First-principles data

compound & space group & case & method & remark & Seebeck coefficient at 600 K (doping 1e+18 per cm³) [μV/K] & Seebeck coefficient at 600 K (doping 1e+19 per cm³) [μV/K] & Seebeck coefficient at 600 K (doping 1e+21 per cm³) [μV/K] \\
\hline
YIrGe$_{2}$ & Immm & electrons & r²SCAN + SOC & The undoped crystal's own electrons and holes change the coefficient by 10 μV/K or more up to 10²¹ per cm³ at 300 K, up to 10²¹ at 600 K and up to 10²¹ at 900 K, and the second set's often at heavier doping and lower temperature too. Those values hang on the overlap, and on giving electrons and holes the same relaxation time. HSE06 gives these bands no gap & -9 & -9 & -7 \\